DFT results

formula  case  method  remark  U_eff (q = -1) [eV]
interstitial O near the interface of orthorhombic Hf0.5Zr0.5O2(100) on amorphous SiO2  0.4 Å into the orthorhombic Hf0.5Zr0.5O2 from interface 1, bonded to 1 Hf + 2 O at charge +2, bonded to 1 Hf + 1 Si + 1 Zr at charge -2  r2SCAN meta-GGA  one site in one model; the defect moves or rebonds away from this site; the same calculation in HSE06 missed its lab check  -0.82